First-principles data

Q: What does r²SCAN give for an O atom (neighbours Ga at 1.82 Å (which has 3 O), Ga at 1.84 Å (4 O), In at 2.27 Å (5 O); 3.22 Å from the defect) at an O vacancy (charge +1; the missing O was bonded to 1 In, 2 Ga and 1 Zn; nearest metals Ga at 1.9 Å, Ga at 2.1 Å, In at 2.3 Å, Zn at 2.5 Å and Ga at 2.9 Å) in low-density amorphous structure of InGaZnO4 at 4.75 grams per cubic centimetre (remark: a learned potential made the glass; this form is never the stable one in HSE06)?
A: The s contribution to the local spin moment in the PAW sphere is 0.007 electrons and the p component of the local spin magnetization in the PAW sphere is 0.054 electrons.